At the r²SCAN level, Co at the coincidence interface of Cu(111) with Si-terminated 3C-SiC(111) (most stable site, one solute atom per 0.72 nm², matched at 13:9 surface cells, rotated by 13.9°, SiC strained by -1.4% and -1.4%) (remark: an idealized interface, with no sites tried inside the SiC) shows a r_min(Co–C) measured from the solute of 2.37 angstrom, a r_min(Co–Si) measured from the solute of 2.41 angstrom, a r_min(Co–Cu) measured from the solute of 2.51 angstrom, a Q_Bader(Co solute) of 0.14 e, a Hirshfeld magnetic moment of the Co solute of 1.57 μB and a Voronoi volume VV of solute Co of 12.3 Å3.